aqueous-phase [Zr(C10H14N2O8)(H2O)2]2+, dodecahedral, singlet, ligand bound by 2 amine N and 4 carboxyl O, protonated at carboxyl O ×2; ligand, in any protonation state: ethylenediaminetetraacetate by B3LYP-D4/C-PCM with no outer waters -> length of the shortest bond between Zr and a carboxyl O of the ligand 2.074 Å, longest Zr–O(carboxyl) bond length 2.250 Å, d_min(Zr–Namine) 2.471 Å, longest Zr–amine N bond length 2.486 Å, shortest Zr–O(aqua) bond length 2.262 Å, d_max(Zr–OH2) 2.296 Å